First-principles data

Compound & Case & Theory & Remark & Infrared intensity (per cell, summed over both in-plane directions) [km/mol] \\
\hline
SiO$_2$(101) (α-cristobalite, 4.9 single silanols/nm²) & band of the bend of OH bonded to Ge (one mode per cell) at the reacting site before the step Ge-O-H* + HfCl4 → Ge-O-HfCl3* + HCl (earlier: GeCl4 binds at O-H and loses Cl as HCl, then H2O replaces the grafted group's Cl with OH, releasing HCl (three times)), simulation cell of 1.6 nm² & PBEsol & not checked against measurements; rough, from few k-points & 87 \\